Compound	System	Functional	Remark	Result
shorted metal-ferroelectric-metal structure of Pca2_1 Hf0.5Zr0.5O2(001) with O-terminated IrO2(100) as top and bottom electrodes	8 cation planes thick, ordered alloy, rutile IrO2 strained to fit the film, abrupt single-domain model, polarization counted from cubic fluorite, with 1/2 O added for each outermost cation at its top interface, polarized toward the top interface, reached by spontaneous reversal from the opposite polarity	spin-polarized r2SCAN+rVV10 on geometries relaxed without spin	not checked against measurements; the reference film became distorted at an interface; includes any change in the interface's reconstruction	energy change from the stoichiometric interface (relative to O2 at 0 K, uncorrected, with the stoichiometric capacitor polarized the opposite way) -0.28 eV per O added
a shorted capacitor of polar (Pca21) ZrO2 (001) between Mo(110) electrodes	8 cation planes thick, bcc Mo strained to fit the film, abrupt single-domain model, polarization counted from cubic fluorite, with 1 O added for each outermost cation at its top interface, polarized away from the top interface	RPBE on r2SCAN+rVV10 geometries	not checked against measurements; an energy is sensitive to the k-mesh; includes any change in the interface's reconstruction	relative formation energy ΔE_f (stoichiometric interface as zero, O2 reservoir at 0 K, uncorrected) -3.19 eV per O added